Computed values

[CHGNet 0.3.0 (machine-learned potential)] NbVO4 (#113): average volume per atom = 11.6 Å3/atom